Calculated properties

SbS2F6 in C2, monoclinic by r2SCAN+rVV10 => enthalpy of formation -1.90 eV per atom
MoOCl3 in P-421m, tetragonal by HSE06 => enthalpy of formation -1.26 eV per atom [measured: MoOCl3 (phase not stated): formation enthalpy = -623.08 kJ/mol]
double perovskite Sr2AlTaO6 in Fm-3m, cubic by r2SCAN => enthalpy of formation -3.37 eV per atom
CuZnV2O6 in Cc by r2SCAN+U => enthalpy of formation -1.98 eV per atom